Task: estimate the optB88-vdW//rev-vdW-DF2 result for the reaction Ta(CH3)* → Ta(CH2)* + H* on N-terminated ε-TaN(10-11) (remark: the same calculation in rev-vdW-DF2 missed its lab check).
Answer: activation barrier from the adsorbed reactant 0.46 eV

Q: What does r2SCAN ΔSCF on r2SCAN+rVV10 geometries give for a Cl atom (in Cl5W; bonded to W; Cl-W 2.26 Å; one of 2 alike) of reacted WCl6 (split into Cl5W (on Hf and O) and Cl (on Hf)) on clean (1̄11)-oriented monoclinic HfO₂ surface (coverage 0.76 × 10¹⁴ cm⁻²) (remark: not checked against measurements; other products may be lower; less sure, as electrons probably drifted into a level that the hole pulls down)?
A: The core-level Cl 2p3/2 binding-energy shift (relative to Cl bonded to W in gaseous WCl6) is -1.15 eV and the final-state (screening) part of the Cl 2p3/2 shift (relative to Cl bonded to W in gaseous WCl6) is -0.95 eV.

Q: What does r2SCAN ΔSCF on HSE06 geometries give for an added O atom (bonded to 2 Si at 1.62 Å with an angle of 124°; 1.1 Å into the amorphous SiO2 from the Si/SiO2 interface at the channel's upper face) at interstitial O (charge 0; 1.1 Å into the amorphous SiO2 from the Si/SiO2 interface at the channel's upper face) in a stack of HfO₂-on-SiO₂ dielectric stack on the (001) surface of silicon (remark: atoms' shifts narrowly missed their lab check; one small model of the interface; atoms move off their sites)?
A: The core-level O 1s binding-energy shift (relative to the mean line inside the amorphous SiO2 on the channel's upper face without the defect) is -0.51 eV.

Task: estimate the r2SCAN on r2SCAN+rVV10 geometries result for an S atom (in SH; bonded to H, and to Si of the surface) of reacted atomic S (turned into SH (with H from the slab, on Si)) on Si(111), with one H on each top Si atom (coverage 0.87 per nm²) (remark: other products may be lower).
Answer: Bader charge of S (ground state) -0.62 e, Bader charge of S (with the core hole, counting its charge) -0.38 e and adsorbate's gain of Bader electrons with the core hole (which overstates the charge transfer) 0.32